First-principles data

formula, symmetry, system, theory, surface energy [J/m²]
ScCu4P2, No. 166, "(11-20) face, t_film = 7.8 Å", DFT-PBEsol, 1.30
ScIrCoSn, No. 216, "(110) face, t_film = 6.7 Å", DFT-r2SCAN, 1.63